BeMn3Te4 (P-4m2); PBEsol; electron effective mass m* 4.91 m₀
BiBr2I (P6_3/mmc, no. 194); TASK (remark: doubtful); DOS within ~0.2 eV of EF 0.810 states/eV per atom
palmierite-type strontium orthovanadate, -1.5% [1-100] uniaxial strain; r2SCAN; average Poisson strain 0.411 %
Cs2InCl5 (P4/mmm, no. 123), +0.5% [100] uniaxial strain; HSE06; electron effective mass m* 0.62 m₀
PbTa2O6 (P4/mmm); r2SCAN0; computed band gap Eg 4.41 eV
Zr2Co2Li (Immm, no. 71); r2SCAN; ΔHf -0.06 eV per atom
MgSc2SnO6 (R3, no. 146); SevenNet-l3i5 (machine-learned potential); average volume per atom 11.8 Å3/atom
Y3As2Bi (P-3m1), P-3m1 order with 33% unlike pairs; HSE06; DOS within ~0.4 eV of EF 0.137 states/eV per atom
ordered Si3.5Ge0.5C3 (R3m, no. 160), pressure: 2 GPa; rev-vdW-DF2; average volume per atom 11.7 Å3/atom
Mn3Fe2Ni2 (Imm2, no. 44), pressure: 20 GPa; PBEsol (remark: doubtful); net magnetization 0.17 Bohr magnetons per atom
Pb3TaTi2O9 (P-3m1, no. 164); PBEsol; average volume per atom 12.4 Å3/atom
Ni5Co2Sn (I4/mmm, no. 139), pressure: 2.5 GPa; PBEsol; volumetric strain -1.179 %